DFT results

formula & symmetry & functional & mean atomic volume [Å³/atom] \\
\hline
rhombohedral double perovskite Ba$_2$BiTaO$_6$ & - & MACE-MPA-0 (machine-learned potential) & 16.3 \\
ZrNbSi$_2$ & R$\bar{3}$m, #166 & PBEsol & 17.7 \\